DFT results

Within r²SCAN on r²SCAN+rVV10 geometries, a vacuum-separated Hf$_{0.5}$Zr$_{0.5}$O$_{2}$ (111) slab containing 3 cation planes and constructed from the non-centrosymmetric orthorhombic structure (space group Pca2_1) (polar direction c, Hf/Zr/Hf/Zr plane sequence, each surface loses 4 O per 45 Å² cell and gains 2 F per O lost) (remark: not checked against measurements; it may have no barrier to the lower form; only metastable) is found to have a vacuum level difference between the polar faces (positive minus negative) of -0.68 eV.

a vacuum-separated HfO$_{2}$ (111) slab containing 5 cation planes and constructed from the non-centrosymmetric orthorhombic structure (space group Pca2_1) (c as the polar axis, negative surface decorated with H⁺ and positive surface with OH⁻, 3 of each per 1×2 cell of area 90 Å²) was studied in LDA on r²SCAN+rVV10 geometries (remark: not checked against measurements; sensitive to the arrangement of H), where its vacuum level difference between the polar faces (positive minus negative) equals 0.90 eV.